{"compound": "CdTiRbAs2", "space_group": "#66", "method": "DFT (r2SCAN)", "theoretical density [g/cc]": 4.72, "energy above the convex hull of competing phases [meV per atom]": 58, "E_coh [eV per atom]": 3.14}
{"compound": "Bi2ZnZrO6", "space_group": "P-3m1", "method": "r2SCAN+rVV10", "theoretical density [g/cc]": 6.69, "energy above the convex hull of competing phases [meV per atom]": 240, "E_coh [eV per atom]": 4.89}
{"compound": "InZn2Co", "space_group": "#4", "method": "DFT (r2SCAN)", "theoretical density [g/cc]": 7.82, "energy above the convex hull of competing phases [meV per atom]": 44, "E_coh [eV per atom]": 2.53, "density of states at the Fermi level [per eV per atom]": 0.35}
{"compound": "AgTmKO2", "space_group": "#166", "method": "DFT (r2SCAN)", "theoretical density [g/cc]": 6.41, "energy above the convex hull of competing phases [meV per atom]": 302, "density of states at the Fermi level [per eV per atom]": 0.12}
{"compound": "Ge2Sb2Te2Se3", "space_group": "#12", "method": "vdW-DF3-opt2", "theoretical density [g/cc]": 5.93, "energy above the convex hull of competing phases [meV per atom]": 44}
{"compound": "β-MoB2", "method": "DFT (r2SCAN)", "theoretical density [g/cc]": 7.14, "energy above the convex hull of competing phases [meV per atom]": -51, "E_coh [eV per atom]": 6.45, "density of states at the Fermi level [per eV per atom]": 0.30, "expt.": "density 7.12 g/cm³ (rhomb); MoB2 (hexagonal, P6/mmm): cohesive energy 6.55 eV per atom (atomization energy from thermochemical data at 298 K)"}
{"compound": "Zn2La2BN3", "space_group": "#71", "method": "DFT (r2SCAN)", "theoretical density [g/cc]": 6.11, "energy above the convex hull of competing phases [meV per atom]": 131, "E_coh [eV per atom]": 4.99, "density of states at the Fermi level [per eV per atom]": 0.07}
{"compound": "Cu4OI2", "space_group": "#8", "method": "r2SCAN+rVV10", "theoretical density [g/cc]": 6.01, "energy above the convex hull of competing phases [meV per atom]": 53, "E_coh [eV per atom]": 3.47}